formula, system, functional, result
α-As₂Te₃, "arsenic-site zirconium (Zr_As), on the 4i site with 6 Te neighbours at a mean 2.87 Å", r2SCAN+rVV10, zirconium Bader net charge at a total defect charge of +1 1.75 e; zirconium Bader net charge at a total defect charge of -1 1.68 e
3C-SiC, carbon-site zirconium (Zr_C), r²SCAN, zirconium Bader net charge at a total defect charge of +4 1.48 e; zirconium Bader net charge at a total defect charge of +3 1.41 e; zirconium Bader net charge at a total defect charge of +2 1.29 e; zirconium Bader net charge at a total defect charge of +1 1.12 e; zirconium Bader net charge at a total defect charge of 0 0.94 e